gas-phase dissociative ionization e⁻ + MoCpH(CO)2 → MoCpH(CO)⁺ + CO + 2 e⁻ by B2GP-PLYP-D3(BJ)//ωB97X-D3(BJ) (remark: not checked against measurements; a ground state's spin is unsure) -> thermodynamic energy threshold E_thr at 0 K 8.98 eV